First-principles data

Crystal & Space group & System & Functional & Remark & Result \\
\hline
Cs2Cd2PBi & P4mm & at the lattice parameters of Cs2Cd2AsBi & HSE06 & doubtful & calculated minimum vertical band gap 0.426 eV \\
Ga3Cr7 & C2/m & - & r2SCAN & doubtful & total magnetic moment per atom 0.28 μB per atom \\
Y2LaCaTe4 & P2/m & +0.8% strain applied along the [001] axis & rev-vdW-DF2 & - & mean density of states in a window of roughly ±0.2 eV centred on EF 0.509 states/eV per atom; strain energy 0.190 meV atom⁻¹; uniaxial stress (tension positive) 0.283 GPa \\
InPd7 & I4/mmm & -1.5% strain applied along the [001] axis & WC & - & calculated band gap Eg 0.00 eV \\
C6H18B3Cl6N3Ge3 & R3c & - & LAK & doubtful: it includes the strain energy of another functional's geometry & formation enthalpy -0.59 eV per atom \\
Cd3PbSe3Te & Pmm2 & - & HSE06 & - & calculated minimum vertical band gap 2.339 eV \\
VNbC2 & P-6m2 & at 5 GPa & r2SCAN & - & a-axis length 3.020 angstrom; cell parameter along the c axis 5.027 angstrom; mass density 7.021 g/cc; average nearest-neighbour interatomic distance 2.120 angstrom; avg. NN distance at the V site (6 neighbors) 2.090 angstrom \\
Al4GaBAs6 & P3m1 & - & PBEsol & - & bulk modulus K 76 GPa \\
NiPd3Fe4 & I4/mmm & - & SevenNet-l3i5 (machine-learned potential) & - & V/N 13.4 A^3/atom \\
WNbSi3C5 & P3m1 & - & SevenNet-l3i5 (machine-learned potential) & - & formation enthalpy 0.02 eV per atom \\
Mo2AsP & Pmm2 & - & PBEsol & - & formation enthalpy -0.51 eV per atom \\
NbSn3S5Se3 & Cm & at 2 GPa & HSE06 & - & calculated band gap Eg 0.00 eV \\
Al2Rh2Y & I4/mmm & at the lattice parameters of YCo2Al2 & r2SCAN & - & average nearest-neighbour interatomic distance 2.507 angstrom; avg. NN distance at the Rh site (5 neighbors) 2.385 angstrom \\
SnAlNb6C2 & Fm-3m & - & r2SCAN & - & formation enthalpy -0.22 eV per atom \\
MoW3S7Te & P3m1 & - & LDA & doubtful: it includes the strain energy of another functional's geometry & formation enthalpy -0.88 eV per atom \\
GaNaS2 & I-42d & - & PET-OMat-S (machine-learned potential) & - & single-crystal elastic constant C44 23.33 GPa; Voigt-Reuss-Hill Poisson ratio ν_VRH 0.327; polycrystalline longitudinal sound velocity 4.398 km s⁻¹; transverse sound velocity vt of the polycrystalline aggregate 2.229 km s⁻¹; θD^el 259.0 K \\
Cr2Ir & Fd-3m & - & PBEsol+DMFT & - & long-time d-shell moment in the paramagnet (maximum over sites) 0.135 μB; largest equal-time local magnetic moment of any d shell 1.890 μB; ratio of the quasiparticle effective mass to the band mass 1.169 \\
PtTaHf2Si4 & Pmm2 & - & r2SCAN-L & - & mean density of states in a window of roughly ±0.2 eV centred on EF 0.538 states/eV per atom \\
Zn2Hg3Se2Te3 & Imm2 & - & PET-OMat-S (machine-learned potential) & - & formation enthalpy -0.32 eV per atom \\
Ge3S4Se2 & - & sheet & PBEsol & - & electron affinity χ 5.68 eV \\
Pd3CoFe2 & P2/m & - & HSE06 & - & calculated band gap Eg 0.00 eV \\
Pb3SnS2SeTe & I4mm & - & HSE06 & - & calculated band gap Eg 0.16 eV \\
niobium(IV) sulfide & R3m & - & rev-vdW-DF2 & - & V/N 18.9 A^3/atom \\
BiInCuCo3 & P3m1 & - & LDA & - & calculated band gap Eg 0.00 eV \\
SnCuAgTe3 & P2_1/m & -1.6% strain applied along the [100] axis & HSE06 & - & mean density of states in a window of roughly ±0.4 eV centred on EF 0.356 states/eV per atom \\
Ru2Ir4CoCu & C222 & - & TM & - & mean density of states in a window of roughly ±0.2 eV centred on EF 1.198 states/eV per atom; spin polarization P close to the Fermi level -4.17 %; highest spin moment of any atom 1.145 μB \\
PdBa2Te & R-3m & - & MACE-MPA-0 (machine-learned potential) & - & G_Hill 15.24 GPa; Hill Young's modulus EH 38.57 GPa; single-crystal elastic constant C11 46.12 GPa; single-crystal elastic constant C12 15.81 GPa; single-crystal elastic constant C13 18.26 GPa; single-crystal elastic constant C33 49.67 GPa \\
lithium hexafluorostannate & P321 & - & RS-DDH & - & calculated minimum vertical band gap 11.09 eV \\
AlMo4GeC2 & P-6m2 & -1.2% isotropic strain within the (10-10) plane & HSEsol & - & calculated band gap Eg 0.00 eV \\
C6H9N3S2 & P2_1 & at a pressure of 1.5 GPa & DD-RSH-CAM & - & calculated minimum vertical band gap 4.013 eV \\
YGe2 & C2/m & - & r2SCAN & - & mass density 5.921 g/cc; average nearest-neighbour interatomic distance 2.668 angstrom; a-axis length 10.52 angstrom; lattice parameter b 3.912 angstrom; cell parameter along the c axis 6.590 angstrom; β (conventional cell) 104.4 degrees \\
Sr2Au2Bi & Immm & - & r2SCAN+SOC & doubtful & energy per atom referenced to the Cmmm structure 61.69 meV atom⁻¹ \\